First-principles data

r2SCAN + SOC run on Zr3LiNa3Se8 in R-3m finished: magnitude of the valence-band spin splitting = 0.00 meV, valence-band spin-splitting coefficient α = 0.00 eV Å, spin splitting ΔCB = 0.00 meV, conduction-band spin-splitting coefficient α = 0.00 eV Å